With r²SCAN+rVV10, we obtain for one H2 molecule in amorphous phase of SnO2 (site of lowest insertion energy in one supercell, nearest atom of the unperturbed glass 1.91 Å from its center, tightest contact H–O 1.84 Å, thermal motion neglected) (remark: a learned potential made the glass; for the intact gas, which may also react with the glass) a QTAIM charge of the molecule of 0.00 e, a bond distance within the molecule of 0.756 angstrom, a displacement of the most displaced atom of the amorphous host of 0.48 angstrom and a glass strain energy of 0.19 eV. Calculations on one N2 molecule in amorphous phase of La2Si2O7 (at one cell's bottleneck, in a ring of 2 La, 3 Si and 5 O atoms, centred 0.7 Å from the nearest atom of the undisturbed glass, closest contact N to O 2.47 Å, at the transition state) with r²SCAN+rVV10 (remark: a learned potential made the glass; bonds of the glass change) yield a QTAIM charge of the molecule of -0.11 e, a bond distance within the molecule of 1.122 angstrom, a displacement of the most displaced atom of the amorphous host of 2.22 angstrom, a glass strain energy of 1.41 eV and a locked-in strain energy following removal of the guest species of 0.12 eV.